First-principles data

[DFT-PBEsol] gamma-MoC, Lu(Mo) defect, 1 in 18: ΔE_sub = 2.51 eV
[r2SCAN+SOC] BaPdAgSb2 (Cmme), Bi substituting for Sb (4-fold site), 1 in 12: ΔE_sub = 0.41 eV
[r2SCAN+SOC] TiAl3-type TaPd3, Zn(Pd) defect (site 1 of 2), 1 in 27 (remark: doubtful: it includes the strain energy of another functional's geometry): ΔE_sub = 0.34 eV
[DFT-PBEsol] Pt-Cu compound Pt7Cu (No. 225), Ge(Cu) defect, 1 in 4 (remark: doubtful): ΔE_sub = -0.59 eV